Computed values

BiIn3O6 (space group R3)
functional: PBEsol
E_form: -1.54 eV atom⁻¹